Simulation summary

1. wurtzite Zn0.67Mg0.33O with Y on 8.33% of the cation sites and compensating vacancies on 4.17% of the cation sites, stress-free, one quasi-random Zn26Mg16Y4O48 cell: r2SCAN+rVV10 (remark: not checked against measurements) kt² 14.8 %
2. AlN (wurtzite), Zn content 8.33% and Hf content 8.33% of cation sites, zero stress, one Al<sub>40</sub>Zn<sub>4</sub>Hf<sub>4</sub>N<sub>48</sub> special quasirandom structure (SQS): r2SCAN+rVV10 (remark: this method missed its lab check) kt² 8.7 %
3. wurtzite-structure BeO with 16.7% of its cation sites occupied by Mg, zero stress, one Be<sub>40</sub>Mg<sub>8</sub>O<sub>48</sub> special quasirandom structure (SQS): r2SCAN meta-GGA (remark: not checked against measurements) kt² 3.3 %
4. wurtzite Ga0.75Sc0.25N with Lu on 12.5% of the cation sites, stress-free, one quasi-random Ga30Sc12Lu6N48 cell: DFT-LDA (remark: not checked against measurements) kt² 18.1 %